Simulation summary

CsLiSrI₄ (P2₁/m, #11) / r²SCAN+rVV10 / zz component of the Cs electric-field-gradient tensor in its principal axis system -4.18 ×10²¹ V/m² / EFG asymmetry parameter η at the Cs site 0.16 / size of the Cs NMR quadrupolar coupling CQ 0.347 MHz / highest Cs NQR frequency 0.074 MHz / zz component of the Li electric-field-gradient tensor in its principal axis system -0.023 ×10²¹ V/m² / EFG asymmetry parameter η at the Li site 0.34
Ti₄MnCo₅ (P4/mmm, #123) / DFT (r2SCAN) / orbital-resolved DOS at EF for Ti 3d (eV⁻¹ per Ti atom) 0.60 / orbital-resolved DOS at EF for Mn 3d (eV⁻¹ per Mn atom) 0.17 / orbital-resolved DOS at EF for Co 3d (eV⁻¹ per Co atom) 0.16